Simulation summary

crystal, space group, case, functional, remark, me* [m₀]
K5AuI4, I4/mmm, -, LDA, -, 0.55
Ga2Ge2O7, Fd-3m, -, LDA, -, 0.20
Nb2Mg2S7, C2/m, -, r2SCAN, -, 0.53
defect chalcopyrite CdAl2S4, I-4, -, PBEsol, doubtful, 0.26
AlCdAuS3, Cm, -, PBEsol, -, 0.14
ordered Pb2MgS1.5Se1.5, C2/m, -, rVV10, doubtful, 0.22
KO3At, R3c, -, r2SCAN, -, 0.32
TiSHI, R3m, -, LDA, -, 1.12
ThTeF2, Pmmn, -, PBEsol, doubtful, 1.78
IrLiRb2Br6, P-3m1, -, TM, -, 0.91
Pd2K4S3O3, Cm, -, r²SCAN+rVV10, doubtful, 2.99
B2NP, P-4m2, +2.4% biaxial strain in the (001) plane, LAK, -, 0.37
In4TlI4Br, Immm, -, PBEsol, doubtful, 0.24
AlAg2BSe4, I-4, -, r2SCAN, -, 0.16
ordered AlAs0.25Sb0.75, Pmm2, -, TASK, -, 0.28
ordered CdS0.25Se0.5Te0.25, R3m, -, MN15-L, -, 0.10
TlCaSeI, R3m, -, rVV10, doubtful, 1.27
ordered Cs0.5Rb0.5Se, Pmc21, -, PBEsol, -, 1.06
BiTeF, P63mc, -, PBEsol, -, 0.27
BiHgSbF8, Cm, -, r²SCAN+SOC, -, 1.27
GaAcLi2Se3S, Cm, -, PBEsol, -, 0.46
HfRb2Cl6, P-3m1, -, r²SCAN-L, doubtful, 1.96
TlAgNa2Cl6, R3, -, PBEsol, -, 0.52
ordered Cd0.375Hg0.25Zn0.375S, P3m1, -, PBEsol, -, 0.09
YLiSe2, P-3m1, -, PBEsol, -, 0.50
Cu4TiTe3S, Cm, -, r2SCAN, -, 0.74
TiPb2SiO6, P4/mmm, -, PBEsol+U, doubtful, 0.66
Pb3ZnTe4, R3m, -, LDA, -, 0.57
CdCu2SiS2Te2, C2, -, r2SCAN, -, 0.15
Ge2BiSbSe6, R3, -, r²SCAN+rVV10, -, 0.13
Ba2PI, R-3m, -, PBEsol, -, 0.43
ordered Zn0.5Cd0.5SiAs2, I-4, -, HLE16, -, 0.09